formula & symmetry & functional & remark & energy of formation [eV per atom] \\
\hline
ZrHf$_{2}$SiO$_{8}$ & Pm & DFT (LDA) & doubtful: it includes the strain energy of another functional's geometry & -3.5 \\
Ge$_{2}$C & P3m1 & MACE-MPA-0 (machine-learned potential) & - & 0.5 \\
ordered Ta$_{0.5}$Nb$_{0.5}$Mo$_{2}$P$_{3}$ & Cm & DFT-PBE & doubtful: it includes the strain energy of another functional's geometry & -0.8 \\
CaMgPI & R3m & PBE+D3(BJ) & - & -1.3 \\
Cu2HgSnO4 & I-42m & MACE-MPA-0 (machine-learned potential) & doubtful: it relaxed to a cell whose proportions differ from the given one's by over 8% & -0.8 \\
ordered In$_{0.5}$Ga$_{0.5}$S & P4/mmm & DFT-PBEsol & - & -0.4 \\
Y$_{3}$GaN$_{4}$ & P$\bar{4}$3m & DFT-PBEsol & - & -1.2 \\
Mo2PTe2 & R-3m & PBE+D3(BJ) & - & -0.2 \\
BaSrTiSnO$_{6}$ & Pmm2 & DFT (LDA) & - & -3.0 \\
scandium orthotantalate (ScTaO$_{4}$) & P$\bar{4}$m2 & DFT-PBEsol & doubtful: it includes the strain energy of another functional's geometry & -3.1 \\
MgB & P6$_{3}$/mmc & DFT-PBEsol & - & 0.3 \\
ordered MgS$_{0.5}$Se$_{0.5}$ & Cm & DFT-PBE & doubtful: it includes the strain energy of another functional's geometry & -1.3 \\